Computed values

Crystal; Space group; System; Theory; Volume [Å3/atom]
MoW2S9; #65; -; GFN1-xTB (tight binding); 27.5
Ni2InSb; Pmn21; +0.75% uniaxial strain along [010]; PET-OMAD-S (machine-learned potential); 16.1